## 3C-SiC (F-43m) with P on 0.926% of the Si sites (4.5×10²⁰ cm⁻³), periodic array of neutral dopants, at the undoped r2SCAN lattice, no spin-orbit coupling
r2SCAN results
remark: not checked against measurements
doped-to-undoped band velocity ratio at the Fermi surface, corrected for supercell band folding: 1
Fermi-surface spectral weight of the unfolded band: 98 %
fraction of the band's weight on phosphorus at the Fermi surface: 1.9 %
wavefunction weight of the undoped band on the replaced atom at kF: 0.6 %

## gas-phase dissociative electron attachment e⁻ + SiHMe → SiH⁻ + CH3
PBE0-D3(BJ)//ωB97X-D3(BJ) results
remark: not checked against measurements
thermochemical threshold at 0 K: 1.70 eV

## amorphous InGaO_x (In/Ga = 2/1), O atom (of those within 4 Å) whose 1s level changes most at an O vacancy (charge +2)
HSE06 ΔSCF on r²SCAN geometries results
remark: not checked against measurements; a learned potential made the glass; without the cell's charged background, about 0.2 eV higher per unit of positive charge; some sites aren't minima in HSE06; some sites include a lasting rearrangement of the glass
O 1s core-level shift (CLS) averaged over 7 sites and referenced to the mean O binding energy in the defect-free film: 0.62 eV
O 1s chemical shift with respect to the average O 1s binding energy in the defect-free film, lowest of 7 sites: 0.11 eV
maximum ΔEB(O 1s) over 7 sites, referenced to the mean for O in the defect-free film: 1.31 eV

## Ba4Bi3 in I-43d, no. 220, r²SCAN geometry
PBEsol + Boltzmann transport with a constant mean free path results
remark: the same calculation in r2SCAN missed its lab check; without dispersion, so weakly bound layers or chains may lie too far apart
weak-field ordinary Hall coefficient at 295 K: 14.5 ×10⁻¹⁰ m³/C

## amorphous InZnO_x (In/Zn = 1/5), In atom (bonded to 5 O; 2.27 Å from the defect) at an O vacancy holding one H (charge -1; as H on metal; the missing O was bonded to 1 In and 3 Zn; nearest metals Zn at 1.8 Å, Zn at 2.2 Å, In at 2.3 Å, Zn at 2.5 Å and Zn at 3.1 Å)
r2SCAN results
remark: such values missed their lab check, which had only other elements; a learned potential made the glass; it may ionize in a larger cell; metals trap two of the electrons, and in HSE06 such forms are almost never as stable as charge +1
indium-115 quadrupolar coupling C_Q: 125 MHz
quadrupolar asymmetry: 0.59

## gallium(III) phosphide in F-43m, no. 216, Se substituting for P at the (111) coherent twin boundary, rotation twin, charge state +1, relative to the same bulk site on the lower-energy side of the polar boundary
HSE06 on r²SCAN geometries (VASP) results
remark: not checked against measurements; uncertain by about 0.005 eV from the potential step across the fault
site energy ΔE in a hexagonal (h) stacking environment, 1.2 Å from the centre of the planar defect towards the cation-terminated face: -0.022 eV
relative energy of the site in a cubic-stacked layer 2.0 Å from the fault centre towards the anion-terminated face: 0.001 eV

## single W atom on suspended graphene with one C vacancy and N substituted at all 3 rim sites
HSE06+rVV10 on r²SCAN+rVV10 geometries results
remark: not checked against measurements; leaving the opening costs more; a lower state that displaces an atom of the sheet isn't counted
Eb for penetration through the sheet, from the most stable site: 3.15 eV

## silicon-I, Au_Si-H_i complex, total magnetic moment 1 μB for q = +1 and 2 μB for q = 0
HSE06 results
remark: the spin is unsure; from an extrapolated curve; such barriers missed their lab check, and real ones can be far lower
classical hole-capture energy barrier from the crossing of the configuration-coordinate curves, initial charge 0: 0.06 eV

## gaseous NiF3, name: nickel trifluoride
CCSD(T)//ωB97X-D3(BJ) results
remark: not checked against measurements
EA_v: 4.56 eV
EA_ad: 4.89 eV
anion vertical electron detachment energy (VEDE): 5.53 eV

## gaseous MoSCl4, name: tetrachlorosulfidomolybdenum
r²SCAN-D4//ωB97X-D3(BJ) results
remark: not checked against measurements
vertical ionisation energy (VIE): 10.12 eV
adiabatic ionization potential with rearrangement of the cation: 9.06 eV
EA_v: 3.51 eV
EA_ad: 3.81 eV
anion vertical electron detachment energy (VEDE): 3.84 eV

## amorphous In-Ga oxide (In:Ga = 3:1), Ga atom (bonded to 4 O; 3.39 Å from the defect) at an O vacancy holding one H (charge -1; as H on metal; the missing O was bonded to 2 In and 1 Ga; nearest metals In at 2.0 Å, In at 2.0 Å, In at 3.4 Å, In at 3.4 Å and In at 3.5 Å)
HSE06 on r²SCAN geometries results
remark: such values missed their lab check; a learned potential made the glass; metals trap two of the electrons, and in HSE06 such forms are almost never as stable as charge +1; the sign means little, as η is near 1
gallium-71 quadrupolar coupling C_Q: -10.0 MHz

## β-silicon nitride in P63/m, no. 176, Mn_Si
DD-RSH-CAM results
remark: this method missed its lab check
lowest stable net charge: -2 e